According to RPBE, O diffusion along the coincidence interface of Rh(111) with N-terminated wurtzite AlN(000-1) (4:3 heterointerface supercell, azimuthal angle 30°, misfit strain of -0.1% and -0.1% accommodated in AlN) (remark: the same calculation in r2SCAN missed its lab check; an idealized interface; metastable, as the host can rebuild around the defect) has an energy of the interstitial O above the most stable state of O there of 0.85 eV.